formula, system, theory, remark, average length of the bonds undergoing the stretching vibration [Å], longitudinal interatomic force constant (Cartesian IFC) of the bond [eV/Å²]
"α-quartz SiO₂(0001), bare and siloxane-reconstructed", "band of the N-C stretch of CH2 bonded to C and N (mixed with the Si-N stretch of N bonded to two C and two Si; the 2nd highest in wavenumber of 3 such; one mode per cell) at the reacting site after the step Hf(NEtMe)4 → Hf(NEtMe)3* + NEtMe*, cell covering 1.4 square nanometres", r2SCAN+rVV10, the product may have lower forms, 1.563, 6.3